DFT results

r2SCAN on HSE06 geometries predicts that the Ta_Hf defect in ferroelectric orthorhombic hafnium dioxide (charge 0, spin 1/2, about C1 symmetry, nucleus: O with 1 Ta at 2.13 Å and 3 Hf at 2.13 to 2.23 Å, 2.13 Å from the atom with the most spin) (remark: the electron may be partly the host's own) has a quadrupole coupling eQVzz/h of ¹⁷O of -1.90 MHz and a net spin on the atom (in its Voronoi cell) of 0.042 electrons.